Calculated properties

Calculations on Zr/W(211) (single adatom) with transition-state theory on r2SCAN+rVV10 with PBEsol's prefactor (remark: this method missed its lab check on barriers; the program warned about an electronic state; the slab's magnetism may be an artefact) yield a hopping rate per path in the second easiest direction at 25 °C of 2.6e-35 s⁻¹, a hopping rate per path in the second easiest direction at 100 °C of 8.1e-26 s⁻¹, a hopping rate per path in the second easiest direction at 250 °C of 5.3e-15 s⁻¹ and a hopping rate per path in the second easiest direction at 400 °C of 5.3e-09 s⁻¹.
With transition-state theory on HSE06//r2SCAN+rVV10 with r2SCAN+rVV10's prefactor, we obtain for a single Mg adatom on bare InP(110) (remark: the same calculation in r2SCAN+rVV10 missed its lab check on barriers; the adatom is metastable, as it's lower once it enters or rearranges the surface) a hopping rate per path in the second easiest direction at 25 °C of 1.7e-08 s⁻¹, a hopping rate per path in the second easiest direction at 100 °C of 0.00024 s⁻¹, a hopping rate per path in the second easiest direction at 250 °C of 12 s⁻¹ and a hopping rate per path in the second easiest direction at 400 °C of 5100 s⁻¹.
With transition-state theory on RPBE with PBEsol's prefactor, we obtain for H/Ir(110) (single adatom) (remark: the same calculation in r2SCAN+rVV10 missed its lab check on barriers) a hopping rate per path in the second easiest direction at 25 °C of 1.8e+07 s⁻¹, a hopping rate per path in the second easiest direction at 100 °C of 2.8e+08 s⁻¹, a hopping rate per path in the second easiest direction at 250 °C of 6.9e+09 s⁻¹ and a hopping rate per path in the second easiest direction at 400 °C of 4.3e+10 s⁻¹.
With transition-state theory on PBEsol, we obtain for Co/Ru(10-10) (single adatom) (remark: the same calculation in r2SCAN+rVV10 missed its lab check on barriers) a hopping rate per path in the second easiest direction at 25 °C of 3.8e-06 s⁻¹, a hopping rate per path in the second easiest direction at 100 °C of 0.014 s⁻¹, a hopping rate per path in the second easiest direction at 250 °C of 170 s⁻¹ and a hopping rate per path in the second easiest direction at 400 °C of 31000 s⁻¹.